Computed values

NiLiBr4 in I-4 by DFT-HSE06 => volume 33.2 Å³/atom
InGa2Al2Sb5 in Imm2 by DFT (LDA) => hole mass (harmonic mean over directions) 0.092 m_e
AlBN2 in R3m, at 15 GPa by DFT-HSE06 => computed band gap 4.17 eV
AgNaSe in P63/mmc by DFT-PBEsol (remark: without LO-TO splitting) => highest zone-center phonon frequency 183 cm-1